orthorhombic Al₂Ir(100) slab (space group #62) by DFT-r2SCAN → work function 4.35 eV
orthorhombic CaH₄₈Mn₈Na₇Sr₈ (space group #22) by DFT-r2SCAN → density 2.86 g/cm³, energy above competing phases -1 meV/atom, cohesive energy 2.62 eV/atom